{"compound": "TlGeI3", "space_group": "Pnma, no. 62", "system": "(010) surface, t_film = 8.6 Å", "method": "PBEsol", "electron affinity χ [eV]": 3.44}
{"compound": "Ag2TlAsS4", "space_group": "I222, no. 23", "system": "(010) surface, t_film = 10.1 Å", "method": "WC", "electron affinity χ [eV]": 4.17}
{"compound": "CuC4NH3I", "space_group": "P-1, no. 2", "system": "2D slab, 1-layer-thick film", "method": "r2SCAN+D3(BJ)", "electron affinity χ [eV]": 3.60}
{"compound": "Ge3Si", "space_group": "Pmm2, no. 25", "system": "(010) surface, d_slab = 19.5 Å, hydrogen termination", "method": "vdW-DF3-opt2", "electron affinity χ [eV]": 4.18}